Simulation summary

## anatase TiO2 co-doped with 1 Y and 1 V on Ti sites per 16 formula units, minimum-energy configuration among those examined, symmetry P1, at zero applied stress, ideal anatase axes ordered a ≤ b
GGA-PBEsol results
remark: not checked against measurements; the cell is polar, so this may be a frozen ferroelectric's response; includes local shifts around the defects
ionic polarization calculated from formal charges: 6.7 μC/cm2

## rutile TiO2 with 1 S for O in 16 formula units, stress-free, space group Fmm2, the ideal rutile cell's axes a ≤ b
r²SCAN+rVV10 results
remark: not checked against measurements; the rutile cell can't hold a distortion that may lower it; the cell is polar, so this may be a frozen ferroelectric's response; undoped rutile TiO2 comes out much too soft; includes local shifts around the defects
ionic polarization calculated from formal charges: 4.1 μC/cm2